First-principles data

formula, case, functional, remark, result
am-InGaZnO4, "H atom (neighbours Zn at 1.65 Å (which has 3 O), In at 2.02 Å (5 O); nearest O at 2.51 and 2.53 Å; H at 1.91 Å) with the most spin in its sphere at an O vacancy holding two H (charge +1; as two H on metals; the missing O was bonded to 3 In and 1 Zn; nearest metals Zn at 1.7 Å, In at 2.3 Å, In at 2.3 Å, In at 2.5 Å and Zn at 3.0 Å)", LAK on r²SCAN geometries, a learned potential made the glass; the structure isn't a minimum in HSE06; this form is never the stable one in HSE06, net s spin on the atom (in its PAW sphere) 0.165 electrons
transition state of the gas-phase silylation Ta((CH3)3CN)(N(CH3)2)3 + Si2H6 → Ta((CH3)3CN)(N(CH3)2)2(SiH3) + SiH3N(CH3)2, singlet path, ωB97X-D3(BJ), -, Ta-N distance (breaking bond) 2.26 Å; Ta-N Mayer bond order (breaking bond) 0.42; Si-Si distance (breaking bond) 2.54 Å; Si-Si Mayer bond order (breaking bond) 0.66; Ta-Si distance (forming bond) 2.86 Å; Ta-Si Mayer bond order (forming bond) 0.41
gas-phase electron-impact dissociative ionization WOCl4(AsH3) + e⁻ → AsH3⁺ + WOCl4 + 2e⁻, -, PBE0-D3(BJ)//ωB97X-D3(BJ), not checked against measurements, thermochemical threshold energy at 0 K 10.07 eV
anatase-phase TiO2 with 1 La substituted for Ti and 1 Li inserted interstitially in a cell of 8 formula units, "lowest arrangement found, stress-free, space group P1", r²SCAN+rVV10, not checked against measurements, share of O in the valence band edge 0.94; share of Ti in the valence band edge 0.06; share of Ti in the conduction band edge 0.96
amorphous Al2O3 with 7.2 OH per nm², "reaction SiMe3(OMe) → SiMe3* + OMe* (SiMe3(OMe) = methoxytrimethylsilane), 1.11 nm² cell, gas at 10 Pa", transition-state theory on optB88-vdW//r²SCAN+rVV10, r2SCAN+rVV10 missed its lab check on sticking probabilities; one patch of a glass that a learned potential made; the slab has a lower form; with estimated vibrations, log10 of the rate constant of the reaction from the adsorbed state in s⁻¹ (250 °C) 1.8
antipolar orthorhombic (Pbca) Hf0.5Zr0.5O2, "clamped to the polar phase's (001) plane at +2% biaxial strain, in its own lowest orientation, one quasi-random Hf16Zr16O64 cell", r2SCAN, not checked against measurements, calculated band gap 4.42 eV
bare (110) face of tungsten, "bis(ethylbenzene)molybdenum adsorbed on a full inhibitor layer of pyridine (bound by pyridine → C5H4N* + ½ H2; 4.7 per nm²), 1.48 nm² cell, gas at 10 Pa", transition-state theory on rev-vdW-DF2//r²SCAN+rVV10, not checked against measurements; a structure isn't fully relaxed; with estimated vibrations, "log10 of the equilibrium fractional coverage by the intact molecule, ignoring reactions (250 °C) -9.1"
an isolated pair of neutral Fe and Rh atoms, lowest electronic state found, scalar-relativistic r²SCAN, -, highest occupied orbital energy (0.25 Å apart) -1.73 eV; highest occupied orbital energy (0.3 Å apart) -3.19 eV; highest occupied orbital energy (0.35 Å apart) -4.18 eV; highest occupied orbital energy (0.4 Å apart) -4.99 eV; highest occupied orbital energy (0.45 Å apart) -5.04 eV; highest occupied orbital energy (0.5 Å apart) -4.76 eV
decomposition of surface-bound SiBr2N(CH3)2 to surface-bound N(CH3)2 and SiBr2 on silicon-terminated NbSi2(10-12), -, harmonic transition-state theory on optB88-vdW//rev-vdW-DF2, the same calculation in rev-vdW-DF2 missed its lab check on barriers, "log10 of the forward rate constant in s⁻¹ (200 °C) 8.2; log10 of the forward rate constant in s⁻¹ (300 °C) 9.1; log10 of the forward rate constant in s⁻¹ (400 °C) 9.8; log10 of the backward rate constant in s⁻¹ (300 °C, per site at unit coverages) 9.9"
H⁺ fragment ion production via e⁻ + CH3Cl → CH2Cl + H⁺ + 2e⁻ in the gas phase, -, B2GP-PLYP-D3(BJ)//ωB97X-D3(BJ), this method's mean absolute error is over its lab check's limit, thermochemical threshold energy at 0 K 17.70 eV
wurtzite-type Al0.67Sc0.33N with gallium substituted on 16.7% of the cation sites, "(0001) film at -2% biaxial strain, one quasi-random Al24Sc16Ga8N48 cell", PBEsol, not checked against measurements, static permittivity perpendicular to c (at fixed strain) 10.09; static permittivity along c (at fixed strain) 12.44
ZnO (space group P63mc) with 2.08% Hf occupancy of the Zn sites (8.8×10²⁰ Hf atoms per cm³), "periodic array of neutral dopants, at the undoped r2SCAN lattice, no spin-orbit coupling", LAK on r²SCAN geometries, not checked against measurements, Fermi level above the conduction band edge (undoped host with as many electrons in jellium) 1.442 eV